Crystal & Symmetry & Case & Theory & Relative change in the (0001) interplanar spacing [%] \\
\hline
K3TeO3F3 & R3 & +1.5% biaxial strain in the (0001) plane & hybrid DFT (HSE06) & -1.792 \\
rhombohedral Be$_2$Zn$_5$S$_7$ & R3m & +1% biaxial strain parallel to (0001) & hybrid DFT (HSE06) & -0.531 \\
rhombohedral NiCo$_2$HfO$_6$ & R3 & +2.4% biaxial strain parallel to (0001) & DFT (PBEsol) & -3.312 \\
rhombohedral EuCa$_6$ & R-3 & -1.2% biaxial strain parallel to (0001) & DFT (PBEsol) & 0.268 \\
hexagonal Ru$_9$Ni & P-6m2 & -3.6% biaxial strain parallel to (0001) & DFT (r2SCAN) & 2.145 \\
LaCuO3 & R-3c & +0.5% biaxial strain in the (0001) plane & DFT (r2SCAN) & -0.419 \\
Mg2LaAs2 & P-3m1 & +1.5% biaxial strain in the (0001) plane & DFT (r2SCAN) & -1.169 \\
B2PAs & P3m1 & +2.4% biaxial strain in the (0001) plane & DFT (PBEsol) & -0.293 \\
Nb2Sn3SSe9 & P3m1 & +1.5% biaxial strain in the (0001) plane & r²SCAN+rVV10 & -1.057 \\
trigonal CdZnS$_2$ & P3m1 & +2% biaxial strain parallel to (0001) & DFT (PBEsol) & -1.476 \\
Nb4ZnC2As & P-6m2 & -1.5% biaxial strain in the (0001) plane & DFT (r2SCAN) & 1.475 \\
D019 Fe$_3$Ga & - & -3% biaxial strain parallel to (0001) & DFT (PBEsol) & 1.598 \\